Relaxed structures from a DFT study of these cases:
- an O vacancy with added 2 H near the interface of orthorhombic Hf0.5Zr0.5O2(100) on amorphous SiO2
- an O vacancy near the interface of orthorhombic Hf0.5Zr0.5O2(100) on amorphous SiO2

They can include metastable forms and reference structures, such as a clean host or a free molecule. Learned potentials proposed many of the starting structures, and made any amorphous part.

A periodic cell (H2Hf25O173Si37Zr25, charge -2), relaxed in r2SCAN:
262
Lattice="11.3069 0 0 0.0483 11.343 0 0 0 25.8547" pbc="T T T"
O 11.2 10.265 0.035
O 6.74 1.048 0.133
O 9.32 1.852 0.231
O 2.883 5.994 0.217
O 4.94 7.638 0.234
O 7.265 8.834 0.22
O 0.341 6.776 0.324
O 4.909 4.129 0.372
O 2.466 10.914 0.384
Zr 9.111 4.117 0.935
Zr 2.429 1.853 0.964
Hf 1.09 4.965 0.958
Hf 3.565 9.293 1.087
Zr 11.303 8.607 1.201
Hf 5.924 2.779 1.34
Zr 4.663 5.822 1.331
Zr 6.847 10.686 1.28
Hf 10.472 0.621 1.444
Hf 8.239 7.409 1.395
O 8.812 10.745 1.72
O 4.263 1.61 1.761
O 10.914 3.67 1.806
O 6.614 6.212 1.84
O 1.866 8.449 1.879
O 7.697 3.328 2.4
O 2.033 3.436 2.408
O 5.319 10.097 2.4
O 0.953 1.106 2.463
O 8.909 5.622 2.56
O 9.914 7.941 2.558
O 6.493 1.032 2.719
O 3.226 5.607 2.698
O 4.162 7.937 2.671
O 11.046 10.252 2.688
O 0.707 6.125 2.92
O 7.486 8.707 2.933
O 5.298 4.057 2.964
O 3.02 10.737 3.031
O 9.789 1.627 3.092
Zr 4.613 0.531 3.633
Zr 0.27 2.874 3.627
Zr 7.078 5.142 3.656
Zr 2.432 7.351 3.653
Zr 9.283 9.717 3.744
Hf 7.954 1.831 4.023
Hf 3.442 4.105 4.041
Hf 10.317 6.321 4.022
Hf 5.662 8.617 3.982
Hf 1.269 10.904 4.005
O 3.501 2.013 4.436
O 5.836 6.556 4.442
O 10.327 4.258 4.481
O 1.25 8.82 4.492
O 8.089 11.12 4.502
O 0.511 1.316 5.042
O 7.3 3.583 5.038
O 5.068 10.369 5.038
O 2.762 5.849 5.139
O 9.577 8.122 5.059
O 1.683 3.594 5.194
O 8.485 5.857 5.208
O 6.184 1.324 5.303
O 3.961 8.115 5.273
O 10.734 10.408 5.283
O 9.172 2.035 5.735
O 4.696 4.286 5.696
O 0.197 6.557 5.695
O 6.971 8.837 5.66
O 2.478 11.113 5.723
Zr 2.306 1.851 6.308
Zr 9.115 4.113 6.31
Zr 4.591 6.387 6.317
Zr 0.079 8.668 6.314
Zr 6.858 10.928 6.313
Hf 10.376 0.667 6.649
Hf 8.141 7.464 6.62
Hf 3.652 9.723 6.65
Hf 5.866 2.908 6.67
Hf 1.385 5.182 6.67
O 10.968 4.009 7.114
O 6.447 6.265 7.092
O 1.94 8.576 7.115
O 8.701 10.842 7.133
O 4.137 1.769 7.171
O 0.85 1.18 7.643
O 7.641 3.469 7.694
O 3.168 5.707 7.701
O 9.916 7.988 7.657
O 5.411 10.274 7.674
O 8.788 5.741 7.841
O 6.51 1.207 7.928
O 2.02 3.445 7.87
O 4.288 8.024 7.879
O 11.051 10.28 7.878
O 0.768 6.306 8.326
O 7.526 8.594 8.314
O 9.765 1.771 8.376
O 5.259 3.993 8.396
O 3.05 10.854 8.398
Zr 2.511 7.5 8.919
Zr 9.219 9.79 8.936
Zr 4.736 0.706 9.012
Zr 0.182 2.967 8.957
Zr 6.986 5.261 8.95
Hf 10.234 6.444 9.24
Hf 1.221 10.942 9.243
Hf 7.936 1.952 9.322
Hf 3.439 4.099 9.345
Hf 5.721 8.767 9.316
O 1.229 8.871 9.65
O 10.246 4.388 9.721
O 5.738 6.668 9.674
O 8.117 11.256 9.821
O 3.51 2.035 9.994
O 0.56 1.329 10.213
O 2.794 5.902 10.255
O 9.635 8.21 10.263
O 5.138 10.513 10.285
O 7.3 3.731 10.372
O 1.605 3.656 10.46
O 8.443 6.022 10.46
O 3.906 8.29 10.543
O 10.685 10.481 10.455
O 6.169 1.501 10.586
O 7.046 8.974 10.946
O 9.155 2.179 11.03
O 4.671 4.373 11.042
O 0.141 6.65 10.97
O 2.185 10.942 11.186
Zr 4.504 6.518 11.459
Zr 0.197 8.738 11.47
Zr 2.103 1.787 11.641
Zr 9.044 4.228 11.584
Zr 6.804 11.011 11.656
Hf 10.158 0.566 11.829
Hf 1.345 5.294 11.872
Hf 8.307 7.612 11.881
Hf 5.89 3.097 12.075
O 10.985 4.197 12.211
O 6.432 6.501 12.173
O 1.889 8.379 12.336
Hf 3.374 9.696 12.367
O 8.541 11.143 12.516
O 0.264 1.774 12.735
O 3.534 0.965 12.927
O 2.235 3.442 12.943
O 3.122 5.94 12.855
O 9.977 8.281 12.928
O 6.177 1.313 13.099
O 8.813 5.884 13.079
O 5.258 10.439 13.126
O 11.064 10.453 13.11
O 7.353 3.954 13.168
O 4.671 7.897 13.177
Si 10.707 3.091 13.471
Si 6.146 7.38 13.579
O 7.364 8.394 13.561
O 4.703 3.437 13.66
Si 4.881 0.576 13.76
O 0.878 5.987 13.75
Si 7.768 5.227 14.147
Si 10.45 9.326 14.104
Si 3.212 3.552 14.246
Si 2.356 6.165 14.323
O 2.77 9.93 14.289
H 0.168 3.753 14.547
O 6.488 6.155 14.637
H 0.215 1.773 14.807
O 0.405 8.709 14.898
O 2.925 4.885 15.131
O 2.673 7.451 15.224
Si 1.981 8.914 15.247
O 9.329 9.59 15.26
O 4.84 0.753 15.391
O 2.884 2.385 15.361
O 8.568 4.918 15.529
Si 11.173 1.498 16.159
O 0.364 11.308 16.226
Si 4.102 1.904 16.293
O 9.563 1.583 16.432
O 9.519 7.234 16.41
O 5.052 3.216 16.554
Si 9.392 5.657 16.712
Si 9.287 8.815 16.691
O 1.901 9.351 16.84
O 10.785 4.86 16.961
O 0.59 2.498 17.236
O 7.516 2.999 17.291
Si 0.626 10.197 17.35
O 7.848 9.04 17.473
O 10.537 9.368 17.596
Si 8.741 2.073 17.73
Si 6.077 3.546 17.748
O 3.657 1.439 17.805
Si 11.113 3.676 18.03
O 6.175 5.109 18.193
O 8.717 5.513 18.172
O 8.148 0.804 18.534
O 9.775 2.95 18.634
O 0.981 11.055 18.682
Si 7.1 8.839 18.921
O 5.6 2.682 19.036
Si 7.411 5.752 19.057
O 5.472 8.943 19.157
Si 4.252 1.819 19.278
O 0.646 4.261 19.268
O 7.374 7.323 19.383
O 1.18 6.848 19.697
Si 8.43 0.036 19.922
O 7.731 9.947 19.923
O 4.665 0.474 20.057
Si 0.286 10.842 20.116
O 10.042 11.174 20.092
O 3.317 2.631 20.349
Si 1.124 5.353 20.334
O 3.051 8.647 20.324
O 0.459 9.279 20.399
O 7.523 5 20.479
Si 1.544 8.131 20.629
Si 4.656 8.716 20.563
O 2.617 5.051 20.851
O 7.96 0.961 21.144
O 0.894 0.452 21.217
O 5.077 4.372 21.158
Si 3.573 3.881 21.384
O 5.141 7.386 21.354
Si 4.654 0.114 21.642
O 5 9.882 21.638
Si 6.566 4.591 21.712
O 0.2 5.394 21.677
O 1.262 7.733 22.17
O 3.242 0.412 22.31
O 7.144 3.221 22.315
Si 7.217 1.621 22.391
O 5.745 0.966 22.474
Si 1.685 0.655 22.592
O 6.475 5.747 22.845
Si 0.511 6.467 22.869
Si 5.427 6.988 22.905
O 3.387 3.646 22.983
O 1.402 2.138 23.169
O 8.073 1.338 23.742
O 4.062 6.624 23.669
O 10.444 6.73 23.672
O 6.127 8.204 23.737
O 1.264 10.908 23.698
O 1.622 6.042 23.947
Si 2.534 2.853 24.132
Si 2.813 6.893 24.704
O 3.334 1.73 24.95
Si 7.936 1.874 25.248
O 2.639 8.433 25.156
Si 10.202 6.44 25.273
Si 5.866 8.666 25.254
Si 1.158 11.094 25.286
O 1.897 3.584 25.482
O 10.691 4.79 25.515
O 7.457 3.384 25.595
O 5.196 10.092 25.628
O 0.612 1.224 25.786
O 8.648 5.901 25.8
O 9.697 7.99 25.841

A periodic cell (H2Hf25O173Si37Zr25, charge -2), relaxed in r2SCAN:
262
Lattice="11.3069 0 0 0.0483 11.343 0 0 0 25.8547" pbc="T T T"
O 11.199 10.251 0.034
O 2.88 5.997 0.119
O 6.731 1.056 0.16
O 4.939 7.656 0.232
O 9.314 1.858 0.258
O 0.369 6.779 0.268
O 7.27 8.841 0.251
O 4.891 4.121 0.378
O 2.457 10.922 0.369
Zr 9.118 4.113 0.947
Zr 2.418 1.843 0.96
Hf 1.108 4.983 0.974
Hf 3.561 9.312 1.096
Zr 11.303 8.585 1.191
Zr 4.642 5.835 1.292
Zr 6.843 10.691 1.299
Hf 10.47 0.603 1.447
Hf 5.91 2.778 1.354
Hf 8.234 7.39 1.392
O 8.807 10.738 1.73
O 4.252 1.597 1.766
O 10.924 3.675 1.813
O 6.598 6.195 1.833
O 1.871 8.432 1.864
O 7.689 3.315 2.414
O 2.029 3.405 2.423
O 5.319 10.077 2.411
O 0.946 1.085 2.46
O 9.909 7.925 2.549
O 3.174 5.58 2.626
O 8.897 5.61 2.566
O 6.478 1.024 2.737
O 4.161 7.912 2.674
O 11.044 10.231 2.686
O 0.686 6.131 2.9
O 7.488 8.677 2.95
O 5.286 4.05 2.973
O 3.014 10.714 3.012
O 9.787 1.616 3.096
Zr 4.603 0.511 3.641
Zr 0.263 2.855 3.63
Zr 2.428 7.335 3.647
Zr 7.069 5.124 3.656
Zr 9.279 9.695 3.744
Hf 7.951 1.814 4.031
Hf 3.436 4.089 4.019
Hf 10.306 6.307 4.026
Hf 5.662 8.595 3.989
Hf 1.264 10.884 4.002
O 3.501 1.999 4.439
O 5.833 6.532 4.449
O 10.324 4.244 4.483
O 1.255 8.802 4.487
O 8.087 11.101 4.503
O 0.51 1.291 5.041
O 7.297 3.566 5.05
O 5.067 10.348 5.039
O 2.768 5.822 5.102
O 9.576 8.099 5.061
O 1.681 3.57 5.195
O 8.481 5.837 5.219
O 6.185 1.304 5.317
O 3.964 8.088 5.283
O 10.735 10.385 5.278
O 9.168 2.015 5.744
O 4.691 4.258 5.699
O 0.205 6.536 5.683
O 6.967 8.812 5.67
O 2.49 11.093 5.71
Zr 2.308 1.829 6.307
Zr 9.109 4.093 6.318
Zr 4.599 6.352 6.319
Zr 0.075 8.644 6.316
Zr 6.855 10.905 6.321
Hf 10.372 0.638 6.646
Hf 8.133 7.438 6.635
Hf 5.873 2.889 6.679
Hf 1.382 5.151 6.656
Hf 3.648 9.692 6.653
O 10.963 3.977 7.105
O 6.445 6.239 7.117
O 1.935 8.544 7.112
O 8.704 10.805 7.127
O 4.137 1.765 7.179
O 0.844 1.153 7.634
O 7.649 3.446 7.722
O 3.161 5.67 7.671
O 9.916 7.959 7.664
O 5.409 10.242 7.671
O 6.509 1.189 7.943
O 2.008 3.418 7.877
O 8.786 5.718 7.862
O 4.27 7.99 7.9
O 11.063 10.251 7.867
O 0.76 6.272 8.312
O 7.522 8.565 8.328
O 9.757 1.726 8.396
O 5.276 3.97 8.416
O 3.051 10.843 8.383
Zr 0.161 2.926 8.95
Zr 2.488 7.452 8.917
Zr 9.225 9.764 8.93
Zr 4.73 0.681 9.016
Zr 7.019 5.217 8.997
Hf 1.228 10.936 9.239
Hf 3.46 4.036 9.323
Hf 10.233 6.396 9.267
Hf 5.715 8.719 9.315
Hf 7.931 1.93 9.36
O 10.24 4.326 9.715
O 5.743 6.621 9.704
O 1.278 8.88 9.653
O 8.102 11.223 9.808
O 3.49 2.003 9.977
O 0.557 1.303 10.216
O 2.825 5.838 10.223
O 9.622 8.175 10.271
O 5.126 10.466 10.274
O 7.301 3.703 10.427
O 10.694 10.441 10.415
O 1.603 3.618 10.478
O 8.481 5.971 10.523
O 6.152 1.468 10.602
O 3.893 8.231 10.576
O 0.242 6.665 10.909
O 6.996 8.907 10.961
O 9.127 2.122 11.108
O 4.65 4.324 11.074
O 2.228 10.944 11.201
Zr 0.19 8.711 11.439
Zr 4.506 6.457 11.462
Zr 6.773 10.959 11.648
Zr 2.071 1.779 11.686
Zr 9.137 4.169 11.738
Hf 10.129 0.484 11.832
Hf 1.351 5.19 11.796
Hf 8.292 7.579 11.897
Hf 5.925 3.079 12.099
O 10.968 4.409 12.208
O 6.416 6.439 12.205
Hf 3.355 9.63 12.334
O 1.847 8.367 12.388
O 8.536 10.891 12.422
O 0.271 1.72 12.722
O 3.569 1.118 12.947
O 2.984 6.03 12.858
O 9.995 8.198 12.927
O 2.199 3.495 13.011
O 11.097 10.367 13.035
O 6.206 1.29 13.127
O 5.19 10.45 13.112
O 8.792 5.888 13.168
O 4.647 7.84 13.21
O 7.389 3.911 13.258
Si 6.126 7.335 13.601
O 7.335 8.355 13.576
O 4.736 3.529 13.672
Si 4.871 0.591 13.765
H 9.619 1.139 13.822
Si 10.436 2.468 13.805
O 0.857 6.026 13.9
Si 10.427 9.303 14.058
Si 7.744 5.218 14.216
Si 3.248 3.6 14.257
O 2.747 9.97 14.256
H 0.124 5.72 14.439
Si 2.429 6.255 14.385
O 6.441 6.126 14.68
O 0.363 8.732 14.922
O 2.983 4.96 15.147
O 9.261 9.615 15.15
O 2.624 7.546 15.299
Si 1.931 9.032 15.261
O 4.824 0.763 15.4
O 2.927 2.462 15.392
O 8.54 4.991 15.622
Si 11.053 1.732 15.889
O 0.361 0.224 15.953
Si 4.128 1.93 16.317
O 9.522 1.582 16.489
O 9.468 7.354 16.491
O 5.125 3.205 16.586
Si 9.221 8.96 16.637
Si 9.36 5.77 16.782
O 1.807 9.602 16.807
O 10.808 5.048 16.941
O 0.567 2.692 16.963
Si 0.522 10.526 17.185
O 7.562 3.021 17.44
O 7.788 9.175 17.43
O 10.448 9.667 17.449
O 3.656 1.48 17.828
Si 8.822 2.116 17.821
Si 6.103 3.553 17.816
Si 11.184 3.787 17.925
O 6.183 5.127 18.236
O 8.742 5.539 18.247
O 0.659 0.108 18.518
O 9.9 3.043 18.613
O 8.313 0.845 18.664
Si 7.09 8.907 18.891
O 5.589 2.699 19.095
Si 7.409 5.799 19.089
O 0.785 4.31 19.151
O 5.471 8.998 19.164
Si 4.236 1.841 19.314
O 7.381 7.384 19.305
O 1.279 6.87 19.612
O 7.743 9.962 19.929
Si 8.499 0.012 20.021
O 0.732 9.398 19.951
Si 0.325 10.942 20.001
O 4.622 0.481 20.082
Si 1.187 5.388 20.267
O 10.075 11.037 20.325
O 3.313 2.654 20.395
O 3.14 8.583 20.447
O 7.517 5.096 20.532
Si 1.577 8.182 20.518
Si 4.737 8.732 20.607
O 2.652 5.09 20.862
O 1.018 0.447 21.139
O 7.984 0.935 21.22
O 5.097 4.378 21.218
Si 3.583 3.911 21.419
O 5.306 7.415 21.36
O 0.207 5.461 21.573
Si 4.67 0.133 21.67
O 5.079 9.912 21.667
Si 6.587 4.617 21.76
O 0.982 7.913 22.005
O 7.207 3.245 22.314
O 3.27 0.378 22.38
Si 7.229 1.645 22.422
O 5.736 1.04 22.476
Si 1.704 0.647 22.574
Si 0.443 6.567 22.761
O 6.495 5.741 22.924
Si 5.491 7.017 22.925
O 3.367 3.688 23.015
O 1.413 2.132 23.145
O 4.084 6.706 23.627
O 10.4 6.698 23.637
O 1.224 10.918 23.675
O 8.064 1.347 23.779
O 1.63 6.22 23.783
O 6.186 8.227 23.765
Si 2.518 2.858 24.136
Si 2.813 6.956 24.645
O 3.324 1.738 24.953
O 2.655 8.482 25.145
Si 7.928 1.882 25.281
Si 10.205 6.424 25.25
Si 5.879 8.685 25.271
Si 1.144 11.09 25.269
O 1.874 3.587 25.483
O 10.7 4.788 25.525
O 7.447 3.391 25.619
O 5.209 10.11 25.643
O 0.596 1.217 25.779
O 8.65 5.886 25.798
O 9.697 7.969 25.834

A periodic cell (H2Hf25O173Si37Zr25, charge +1, net moment 1 μB), relaxed in r2SCAN:
262
Lattice="11.3069 0 0 0.0483 11.343 0 0 0 25.8547" pbc="T T T"
O 2.864 6.049 0.029
O 9.691 8 0.004
O 11.203 10.273 0.085
O 6.718 1.104 0.172
O 0.385 6.825 0.232
O 4.972 7.687 0.217
O 9.299 1.911 0.302
O 7.283 8.875 0.253
O 4.848 4.129 0.391
O 2.466 10.965 0.382
Zr 2.412 1.872 0.936
Zr 9.115 4.157 0.938
Hf 1.115 5.033 0.936
Hf 3.573 9.322 1.022
Zr 4.608 5.873 1.234
Zr 11.28 8.588 1.215
Zr 6.814 10.719 1.267
Hf 10.449 0.616 1.446
Hf 5.892 2.801 1.356
Hf 8.208 7.404 1.375
O 4.232 1.616 1.787
O 10.92 3.74 1.83
O 6.57 6.191 1.829
O 1.876 8.476 1.839
O 8.777 10.764 1.754
O 7.665 3.338 2.429
O 2.009 3.404 2.447
O 5.286 10.106 2.386
O 0.912 1.098 2.484
O 3.112 5.592 2.556
O 8.874 5.623 2.572
O 4.158 7.91 2.638
O 9.864 7.942 2.558
O 6.466 1.036 2.746
O 11.01 10.242 2.713
O 0.653 6.21 2.898
O 5.249 4.057 2.998
O 7.451 8.686 2.96
O 9.77 1.644 3.116
O 2.985 10.743 3.074
Zr 4.572 0.529 3.623
Zr 0.236 2.863 3.608
Zr 7.029 5.13 3.628
Zr 2.405 7.36 3.588
Zr 9.232 9.71 3.722
Hf 5.623 8.606 3.949
Hf 7.928 1.824 4.014
Hf 3.392 4.095 3.974
Hf 10.271 6.323 4.008
Hf 1.228 10.902 3.999
O 3.461 2.006 4.469
O 10.307 4.259 4.514
O 5.79 6.545 4.455
O 1.214 8.802 4.492
O 8.062 11.112 4.536
O 5.035 10.347 5.035
O 0.476 1.301 5.083
O 7.269 3.563 5.051
O 2.731 5.823 5.065
O 9.544 8.102 5.057
O 1.642 3.577 5.216
O 8.433 5.842 5.209
O 6.144 1.301 5.323
O 3.907 8.094 5.255
O 10.682 10.396 5.303
O 4.646 4.258 5.705
O 0.152 6.53 5.72
O 6.936 8.821 5.673
O 9.141 2.011 5.78
O 2.425 11.089 5.758
Zr 2.27 1.823 6.286
Zr 9.082 4.088 6.28
Zr 4.538 6.346 6.26
Zr 0.045 8.644 6.274
Zr 6.82 10.898 6.291
Hf 10.348 0.634 6.649
Hf 5.824 2.881 6.633
Hf 1.34 5.144 6.632
Hf 8.09 7.434 6.577
Hf 3.61 9.677 6.611
O 6.396 6.236 7.102
O 1.891 8.526 7.13
O 4.103 1.729 7.18
O 10.922 3.966 7.172
O 8.655 10.839 7.195
O 9.858 7.964 7.642
O 0.812 1.143 7.711
O 7.591 3.432 7.703
O 3.101 5.675 7.659
O 5.361 10.228 7.667
O 8.759 5.691 7.833
O 1.977 3.404 7.899
O 4.24 7.977 7.876
O 11.025 10.226 7.881
O 6.486 1.153 7.959
O 7.474 8.556 8.333
O 5.212 3.947 8.41
O 0.717 6.25 8.369
O 3.005 10.758 8.41
O 9.729 1.75 8.474
Zr 0.171 2.896 8.936
Zr 6.911 5.217 8.884
Zr 2.454 7.442 8.874
Zr 9.196 9.732 8.901
Zr 4.662 0.636 8.952
Hf 10.172 6.437 9.171
Hf 7.87 1.914 9.307
Hf 3.412 3.974 9.334
Hf 5.658 8.689 9.272
Hf 1.189 10.851 9.252
O 5.659 6.603 9.695
O 1.154 8.763 9.698
O 10.295 4.36 9.832
O 3.41 1.91 9.928
O 8.2 11.257 9.991
O 2.715 5.8 10.228
O 9.572 8.14 10.227
O 0.427 1.266 10.338
O 5.112 10.444 10.292
O 7.272 3.685 10.373
O 8.378 5.951 10.382
O 10.647 10.389 10.426
O 1.563 3.559 10.549
O 6.107 1.446 10.58
O 3.85 8.186 10.599
O 6.981 8.926 10.937
O 4.635 4.266 11.06
O 11.286 6.592 11.083
O 8.999 2.154 11.239
O 2.17 10.767 11.159
Zr 9.01 4.257 11.488
Zr 4.434 6.369 11.455
Zr 0.126 8.715 11.542
Hf 10.165 0.578 11.644
Zr 6.707 10.952 11.579
Zr 2.141 1.573 11.696
Hf 1.202 5.205 11.667
Hf 8.176 7.519 11.777
Hf 5.912 2.992 12.056
O 6.381 6.323 12.151
Hf 3.368 9.524 12.303
O 10.891 3.929 12.375
O 1.781 8.292 12.43
O 8.543 10.842 12.674
O 2.829 5.795 12.787
O 9.725 8.397 12.821
O 3.486 0.741 13.025
O 8.809 5.797 12.989
O 10.912 10.523 13.044
O 6.127 1.165 13.078
O 0.098 1.67 13.14
O 5.275 10.263 13.061
O 7.467 3.781 13.181
O 4.585 7.6 13.231
O 1.98 3.179 13.355
O 7.271 8.232 13.537
O 4.619 3.286 13.57
Si 6.1 7.168 13.584
Si 9.506 9.832 13.576
Si 4.876 0.356 13.793
H 0.256 1.003 13.834
Si 0.343 3.489 13.755
O 0.77 5.242 13.942
Si 7.822 5.107 14.119
Si 2.257 5.856 14.336
O 2.99 9.679 14.285
Si 3.284 3.344 14.415
O 6.504 5.955 14.62
H 11.037 3.215 15.037
O 0.422 9.075 14.999
O 2.322 7.202 15.15
O 9.021 9.76 15.102
O 3.073 4.756 15.173
Si 2.051 8.785 15.202
O 4.891 0.523 15.42
O 8.706 4.861 15.445
O 2.978 2.19 15.497
O 0.548 0.149 16.158
O 9.347 7.329 16.196
Si 4.224 1.674 16.388
Si 0.43 9.883 16.439
O 5.196 2.985 16.499
Si 9.054 8.904 16.495
Si 9.394 5.764 16.622
O 9.759 1.429 16.815
O 1.93 9.307 16.786
O 10.852 5.095 16.896
Si 0.026 1.249 17.217
O 0.693 2.731 17.205
O 7.617 2.932 17.333
O 7.67 9.118 17.337
O 10.379 9.521 17.264
Si 6.147 3.461 17.719
O 3.757 1.31 17.901
Si 8.856 2.143 17.959
Si 11.197 3.928 17.988
O 6.181 5.053 18.029
O 8.694 5.61 18.053
O 9.88 3.211 18.645
O 0.241 0.651 18.692
Si 6.979 8.882 18.824
O 8.316 0.983 18.918
Si 7.355 5.771 18.922
O 5.633 2.699 19.045
O 0.767 4.519 19.176
O 7.211 7.337 19.173
O 5.388 9.067 19.179
Si 4.302 1.838 19.366
O 1.358 7.057 19.594
O 0.896 9.67 19.675
O 7.719 9.902 19.816
Si 0.215 11.084 20.014
Si 8.493 11.27 20.127
O 4.739 0.553 20.209
O 3.312 2.701 20.338
O 7.488 5.041 20.348
Si 1.223 5.588 20.271
Si 1.549 8.423 20.449
O 10.001 10.856 20.44
O 3.121 8.751 20.6
Si 4.726 8.823 20.667
O 2.66 5.17 20.854
O 0.898 0.502 21.213
O 5.09 4.384 21.175
O 5.303 7.47 21.346
O 7.851 0.671 21.4
Si 3.565 3.958 21.38
O 0.204 5.691 21.532
Si 6.611 4.596 21.634
Si 4.681 0.176 21.787
O 5.139 9.966 21.752
O 0.764 8.209 21.871
O 7.241 3.208 22.15
O 3.217 0.386 22.369
Si 7.189 1.636 22.471
Si 1.659 0.666 22.604
O 5.668 1.121 22.658
Si 0.388 6.831 22.685
O 6.568 5.737 22.792
Si 5.555 7.007 22.878
O 3.333 3.723 22.978
O 1.388 2.149 23.191
O 1.647 6.515 23.631
O 4.168 6.69 23.631
O 10.385 6.816 23.633
O 1.206 10.927 23.711
O 8.082 1.445 23.81
O 6.265 8.191 23.754
Si 2.514 2.899 24.119
Si 2.862 7.034 24.565
O 3.331 1.797 24.962
O 2.749 8.555 25.108
Si 10.203 6.476 25.226
Si 5.916 8.699 25.229
Si 7.92 1.941 25.307
Si 1.137 11.111 25.293
O 1.865 3.629 25.478
O 10.694 4.839 25.515
O 5.242 10.131 25.597
O 7.426 3.443 25.654
O 0.582 1.239 25.805
O 8.642 5.924 25.787
